{"compound": "Sn3Nb2S10", "space_group": "C2/m, monoclinic", "method": "rVV10", "lowest zone-center optical phonon frequency (negative if imaginary) [cm⁻¹]": -88.85}
{"compound": "Sr2Pd3ZnGa4", "space_group": "P-4m2", "method": "PET-OMat-S (machine-learned potential)", "lowest zone-center optical phonon frequency (negative if imaginary) [cm⁻¹]": 25.67}
{"compound": "ordered Hf0.75Zr0.25Se2", "space_group": "Pmmm, orthorhombic", "method": "MACE-MPA-0 (machine-learned potential)", "remark": "doubtful: it relaxed to a cell whose proportions differ from the given one's by over 8%", "lowest zone-center optical phonon frequency (negative if imaginary) [cm⁻¹]": 10.84}
{"compound": "BeCdSi2As4", "space_group": "I-4", "method": "DFT-PBEsol", "lowest zone-center optical phonon frequency (negative if imaginary) [cm⁻¹]": 70.61}
{"compound": "lithium hexafluorotantalate", "space_group": "P42/mcm, tetragonal", "method": "PET-MAD-S 1.6 (machine-learned potential)", "lowest zone-center optical phonon frequency (negative if imaginary) [cm⁻¹]": -146.3}
{"compound": "NiFe3Mn4", "space_group": "I4/mmm, tetragonal", "method": "MACE-MPA-0 (machine-learned potential)", "lowest zone-center optical phonon frequency (negative if imaginary) [cm⁻¹]": 128.4}
{"compound": "LaInGa", "space_group": "P63/mmc", "method": "PET-OMAD-S (machine-learned potential)", "lowest zone-center optical phonon frequency (negative if imaginary) [cm⁻¹]": -62.71}
{"compound": "ZrAg2Cs2Se4", "space_group": "C222, orthorhombic", "method": "SevenNet-0+D3(BJ) (machine-learned potential)", "lowest zone-center optical phonon frequency (negative if imaginary) [cm⁻¹]": 31.17}
{"compound": "ScTiO3", "space_group": "Pm-3m, cubic", "method": "PET-OMat-S (machine-learned potential)", "lowest zone-center optical phonon frequency (negative if imaginary) [cm⁻¹]": -210.5}
{"compound": "BiSb3As4S4", "space_group": "Cm, monoclinic", "method": "PET-MAD-S 1.6+D3(BJ) (machine-learned potential)", "lowest zone-center optical phonon frequency (negative if imaginary) [cm⁻¹]": -143.4}
{"compound": "LaPdAl", "space_group": "Pnma", "method": "PET-OMat-S (machine-learned potential)", "lowest zone-center optical phonon frequency (negative if imaginary) [cm⁻¹]": 55.26}
{"compound": "Hg2CdTe3", "space_group": "P-3m1, trigonal", "method": "MACE-MPA-0 (machine-learned potential)", "lowest zone-center optical phonon frequency (negative if imaginary) [cm⁻¹]": -39.41}